NbMoW5 [Cm] was studied in optB88-vdW, where its electronic DOS in a window of about ±0.4 eV centered on the Fermi energy equals 0.459 states/eV per atom.

Within GGA-PBEsol, a Bi-for-Al substitution in A15 V3Al (1/8 substitution) is found to have an electronic DOS in a window of about ±0.4 eV centered on the Fermi energy of 1.423 states/eV per atom and a largest atomic spin magnetic moment of 0.000 μ_B.

Within AM05, Mg7Y3Ru [P63/mmc] is found to have an electronic DOS in a window of about ±0.4 eV centered on the Fermi energy of 0.656 states/eV per atom.

A neutral Te antisite on the Hf site (3-fold site) in Hf3S4Te2 [P-3m1, trigonal] (36-atom simulation cell) was studied in DFT-LDA, where its electronic DOS in a window of about ±0.4 eV centered on the Fermi energy equals 0.195 states/eV per atom.

Within r²SCAN+SOC, a neutral vacant Pd site (13-fold site) in Y2Pd6B [P4/mmm, tetragonal] (36-atom simulation cell) is found to have an electronic DOS in a window of about ±0.4 eV centered on the Fermi energy of 0.338 states/eV per atom.

A Cu-for-Ir substitution in ZrIrRhIn [I-4m2, tetragonal] (1/8 substitution) was studied in HSE12s, where its electronic DOS in a window of about ±0.4 eV centered on the Fermi energy equals 0.272 states/eV per atom.

Within BEEF-vdW, a Zn-for-Al substitution (next to 12 Ti) in Ti8Al3 [C2/m, monoclinic] (1/9 substitution) is found to have an electronic DOS in a window of about ±0.4 eV centered on the Fermi energy of 1.103 states/eV per atom.

Ag substituting for Pd (13-fold site) in Pd2Bi [P-62m] (1 in 18) was studied in SG4, where its electronic DOS in a window of about ±0.4 eV centered on the Fermi energy equals 0.501 states/eV per atom.

Within HSE06 hybrid DFT, SrFe2In3 [Cmcm, orthorhombic] (remark: not the ground state) is found to have an electronic DOS in a window of about ±0.4 eV centered on the Fermi energy of 0.354 states/eV per atom, a DOS spin polarization near E_F of -31.62 % and a largest atomic spin magnetic moment of 3.050 μ_B.

Within MS-B86bl, BaLaPt8B2 [P6/mmm] is found to have an electronic DOS in a window of about ±0.4 eV centered on the Fermi energy of 0.455 states/eV per atom.

Within HSE12, YRhAl5 [P4/mmm, tetragonal] (remark: doubtful) is found to have an electronic DOS in a window of about ±0.4 eV centered on the Fermi energy of 0.185 states/eV per atom.

A neutral Se vacancy in Hf6FeSe2 [P31m] (27-atom cell) was studied in HSE06 hybrid DFT, where its electronic DOS in a window of about ±0.4 eV centered on the Fermi energy equals 0.532 states/eV per atom.

Within rVV10, an In-for-Ti substitution in ordered Zr0.5Ti0.5Se2 [P2/m, monoclinic] (1/4 substitution) is found to have an electronic DOS in a window of about ±0.4 eV centered on the Fermi energy of 0.280 states/eV per atom.

Within BLYP, a Mg-for-Ca substitution in CaNiCu4 [P-6m2, hexagonal] (16.7% Mg doping) (remark: doubtful: the k-mesh, or the interpolation on it, may be too coarse) is found to have an electronic DOS in a window of about ±0.4 eV centered on the Fermi energy of 0.363 states/eV per atom.

Within r2SCAN meta-GGA, ordered Na0.5Li0.5RuO3 [C2, monoclinic] is found to have an electronic DOS in a window of about ±0.4 eV centered on the Fermi energy of 0.450 states/eV per atom.

Within r²SCAN+SOC, Pb substituting for Al in cubic Laves phase LaAl2 [Fd-3m] (1 in 32) is found to have an electronic DOS in a window of about ±0.4 eV centered on the Fermi energy of 0.509 states/eV per atom.